CsK₂RhF₆ [#160] | r²SCAN | E_compound − E_competing phases 18 meV/atom
PaO₂I [#12] | r²SCAN+rVV10 | theoretical energy gap 0.97 eV
LaAl3(BO3)4 [R32] | r²SCAN | cell volume per atom 9.3 Å3/atom
NaZnScF6 [P42nm] | r²SCAN | D_calc 3.58 g/cm^3 | E_coh per atom 4.75 eV atom⁻¹